Relaxed structures from a DFT study of these cases:
- solid Ti(C6H6NO)2(OiPr)2 (C6H6NO has SMILES Cc1cccc([O-])n1); molecular crystal
- gaseous Ti(C6H6NO)2(OiPr)2 (C6H6NO has SMILES Cc1cccc([O-])n1)

They can include metastable forms, forms that only their symmetry keeps from distorting, and reference structures, such as a clean host or a free molecule. Many lattices were held, and may come from another functional.

The crystal (TiC18H26N2O4), relaxed in rev-vdW-DF2 with the lattice free:
{"group": "P2_1/c", "cell": {"a": 11.569, "b": 13.132, "c": 26.494, "beta": 102.67}, "sites": [["C", "4e", 0.0424, 0.1847, 0.8189], ["C", "4e", 0.0481, 0.1724, 0.5], ["C", "4e", 0.0546, 0.5491, 0.069], ["C", "4e", 0.0593, 0.6165, 0.0287], ["C", "4e", 0.0625, 0.6247, 0.8385], ["C", "4e", 0.0752, 0.7385, 0.7019], ["C", "4e", 0.0837, 0.5299, 0.8189], ["C", "4e", 0.0872, 0.2032, 0.8768], ["C", "4e", 0.1363, 0.6539, 0.8857], ["C", "4e", 0.1463, 0.0627, 0.1929], ["C", "4e", 0.1583, 0.5005, 0.095], ["C", "4e", 0.163, 0.5996, 0.5113], ["C", "4e", 0.165, 0.0026, 0.9841], ["C", "4e", 0.1759, 0.0323, 0.3452], ["C", "4e", 0.1819, 0.5892, 0.5698], ["C", "4e", 0.1842, 0.1926, 0.1279], ["C", "4e", 0.2332, 0.1403, 0.1796], ["C", "4e", 0.2458, 0.5008, 0.8923], ["C", "4e", 0.2499, 0.5768, 0.3409], ["C", "4e", 0.2649, 0.5892, 0.0411], ["C", "4e", 0.2657, 0.5194, 0.0812], ["C", "4e", 0.3043, 0.0267, 0.7269], ["C", "4e", 0.3244, 0.5688, 0.2067], ["C", "4e", 0.331, 0.0068, 0.8659], ["C", "4e", 0.3462, 0.0613, 0.4225], ["C", "4e", 0.3825, 0.247, 0.0383], ["C", "4e", 0.3997, 0.6474, 0.7363], ["C", "4e", 0.3998, 0.1739, 0.8591], ["C", "4e", 0.4096, 0.5043, 0.4139], ["C", "4e", 0.4397, 0.5911, 0.2032], ["C", "4e", 0.4683, 0.0217, 0.279], ["C", "4e", 0.4805, 0.1684, 0.9069], ["C", "4e", 0.4838, 0.0771, 0.9341], ["C", "4e", 0.4928, 0.198, 0.5678], ["C", "4e", 0.4933, 0.7031, 0.8736], ["C", "4e", 0.4934, 0.5703, 0.7574], ["H", "4e", 0.0086, 0.1743, 0.6815], ["H", "4e", 0.0234, 0.1722, 0.8982], ["H", "4e", 0.026, 0.5038, 0.7829], ["H", "4e", 0.0299, 0.0344, 0.4204], ["H", "4e", 0.0315, 0.1016, 0.8118], ["H", "4e", 0.0412, 0.1886, 0.54], ["H", "4e", 0.0573, 0.2459, 0.481], ["H", "4e", 0.0625, 0.1008, 0.195], ["H", "4e", 0.0637, 0.6787, 0.1957], ["H", "4e", 0.0766, 0.6371, 0.4958], ["H", "4e", 0.0943, 0.2219, 0.1263], ["H", "4e", 0.0962, 0.0536, 0.9929], ["H", "4e", 0.0963, 0.2144, 0.3847], ["H", "4e", 0.1069, 0.7244, 0.7437], ["H", "4e", 0.1099, 0.5439, 0.5798], ["H", "4e", 0.1273, 0.0029, 0.1631], ["H", "4e", 0.1289, 0.1281, 0.5003], ["H", "4e", 0.1431, 0.7116, 0.6816], ["H", "4e", 0.1487, 0.5081, 0.4419], ["H", "4e", 0.1544, 0.052, 0.6267], ["H", "4e", 0.1682, 0.5447, 0.3169], ["H", "4e", 0.1734, 0.1662, 0.8913], ["H", "4e", 0.1796, 0.1385, 0.0958], ["H", "4e", 0.1826, 0.0264, 0.2305], ["H", "4e", 0.1834, 0.6649, 0.588], ["H", "4e", 0.1927, 0.1066, 0.3298], ["H", "4e", 0.2278, 0.6294, 0.3696], ["H", "4e", 0.2421, 0.2439, 0.6223], ["H", "4e", 0.2507, 0.6208, 0.1931], ["H", "4e", 0.2518, 0.0399, 0.997], ["H", "4e", 0.267, 0.5511, 0.5858], ["H", "4e", 0.2927, 0.6216, 0.3147], ["H", "4e", 0.302, 0.2146, 0.5444], ["H", "4e", 0.3143, 0.6258, 0.7449], ["H", "4e", 0.3181, 0.1019, 0.1783], ["H", "4e", 0.3251, 0.1431, 0.4193], ["H", "4e", 0.3487, 0.0152, 0.6013], ["H", "4e", 0.3684, 0.0383, 0.4634], ["H", "4e", 0.3781, 0.0397, 0.2821], ["H", "4e", 0.3806, 0.2463, 0.9966], ["H", "4e", 0.3817, 0.1677, 0.0519], ["H", "4e", 0.3883, 0.6543, 0.6939], ["H", "4e", 0.4112, 0.6646, 0.8539], ["H", "4e", 0.4115, 0.5762, 0.4349], ["H", "4e", 0.4253, 0.7231, 0.7529], ["H", "4e", 0.4266, 0.0512, 0.4069], ["H", "4e", 0.4315, 0.1662, 0.6384], ["H", "4e", 0.454, 0.5699, 0.5286], ["H", "4e", 0.4611, 0.6625, 0.1862], ["H", "4e", 0.463, 0.7332, 0.5782], ["H", "4e", 0.4894, 0.1173, 0.5552], ["H", "4e", 0.4895, 0.7167, 0.3608], ["N", "4e", 0.1635, 0.6344, 0.0155], ["N", "4e", 0.2234, 0.5921, 0.9116], ["N", "4e", 0.3276, 0.0953, 0.8401], ["N", "4e", 0.394, 0.0928, 0.7445], ["O", "4e", 0.1268, 0.2205, 0.7913], ["O", "4e", 0.1322, 0.7413, 0.9104], ["O", "4e", 0.2005, 0.0634, 0.7316], ["O", "4e", 0.2536, 0.663, 0.4998], ["O", "4e", 0.2587, 0.2144, 0.2194], ["O", "4e", 0.3584, 0.6202, 0.0239], ["O", "4e", 0.3841, 0.2472, 0.3268], ["O", "4e", 0.4055, 0.7436, 0.945], ["Ti", "4e", 0.2612, 0.193, 0.7693], ["Ti", "4e", 0.274, 0.7172, 0.969]]}

A free molecule (18 C, 26 H, 2 N, 4 O and 1 Ti atoms), relaxed in rev-vdW-DF2:
51
pbc="F F F"
H -0.706 3.696 3.241
H 0.947 3.462 -3.432
H 1.705 3.325 3.788
H -1.486 3.225 -3.964
H 2.944 1.4 2.734
H -2.848 1.447 -2.81
H -2.322 2.367 0.442
H -2.717 2.983 2.073
H -2.809 1.232 1.705
H 2.475 2.179 -0.563
H 2.907 2.679 -2.225
H 2.882 0.949 -1.763
H 2.745 -3.69 -0.443
H 3.563 -3.674 -2.032
H 1.886 -4.282 -1.893
H 1.086 -2.58 -3.659
H 2.752 -1.952 -3.831
H 1.413 -0.843 -3.411
H -2.985 -3.469 0.634
H -3.797 -3.313 2.219
H -2.165 -4.039 2.115
H -1.25 -2.302 3.789
H -2.869 -1.556 3.925
H -1.46 -0.563 3.448
H 2.784 -1.386 -1.382
H -2.868 -1.121 1.449
O 0.841 -1.967 -1.064
O -0.969 -1.847 1.166
O 1.665 -0.281 0.994
O -1.681 -0.221 -0.981
C -0.16 2.863 2.799
C 0.346 2.692 -2.947
C 1.194 2.649 3.099
C -1.019 2.554 -3.238
C -0.808 1.995 1.919
C 0.937 1.831 -2.022
C 1.891 1.594 2.527
C -1.785 1.58 -2.612
N -0.133 0.964 1.38
N 0.194 0.877 -1.429
C -2.245 2.16 1.522
C 2.382 1.92 -1.631
C 2.598 -3.53 -1.521
C 1.814 -1.856 -3.26
C -2.826 -3.262 1.702
C -1.929 -1.554 3.352
C 2.06 -2.127 -1.779
C -2.195 -1.886 1.886
C 1.18 0.754 1.65
C -1.13 0.742 -1.69
Ti -0.027 -0.817 0.022

A free molecule (18 C, 26 H, 2 N, 4 O and 1 Ti atoms), relaxed in rev-vdW-DF2:
51
pbc="F F F"
H -0.64 3.801 3.155
H 0.846 3.359 -3.58
H 1.804 3.498 3.593
H -1.612 3.147 -3.987
H 3.033 1.57 2.535
H -2.947 1.432 -2.713
H -2.323 2.531 0.488
H -2.718 2.928 2.183
H -2.732 1.228 1.607
H 2.463 2.319 -0.776
H 2.875 2.488 -2.504
H 2.793 0.871 -1.731
H 3.327 -1.611 -0.912
H 3.766 -2.5 -2.404
H 3.005 -3.36 -1.033
H 1.089 -4.192 -2.533
H 1.815 -3.371 -3.947
H 0.132 -3.008 -3.465
H -3.411 -1.298 1.085
H -3.895 -1.978 2.67
H -3.189 -3.036 1.412
H -1.319 -3.794 3.006
H -1.992 -2.771 4.311
H -0.293 -2.565 3.796
H 1.671 -1.181 -2.75
H -1.726 -0.75 2.865
O 0.714 -1.962 -1.108
O -0.822 -1.773 1.33
O 1.709 -0.192 0.911
O -1.72 -0.199 -0.888
C -0.097 2.967 2.711
C 0.258 2.616 -3.042
C 1.275 2.791 2.949
C -1.122 2.492 -3.263
C -0.767 2.061 1.887
C 0.877 1.776 -2.115
C 1.968 1.735 2.374
C -1.873 1.553 -2.569
N -0.095 1.028 1.348
N 0.149 0.854 -1.46
C -2.218 2.197 1.534
C 2.335 1.87 -1.775
C 3.022 -2.415 -1.597
C 1.138 -3.243 -3.088
C -3.15 -2.032 1.861
C -1.312 -2.785 3.446
C 1.639 -2.129 -2.175
C -1.751 -1.76 2.406
C 1.234 0.853 1.559
C -1.188 0.732 -1.653
Ti -0.023 -0.791 0.047
